otherwise clean (10-10)-oriented InN surface, reaction OH* → O* + H* (decomposition of an adsorbed fragment; the group's H moves to a surface N atom that is three or more bonds from its site, and its O atom bonds to a surface In atom that is two bonds from its site) at two bonded surface atoms (In-OH and N-H), 1.61 nm² surface cell | r2SCAN+rVV10 | formed H-N bond length in the final state (FS): 1.02 Å | formed O-In bond length in the final state (FS): 2.11 Å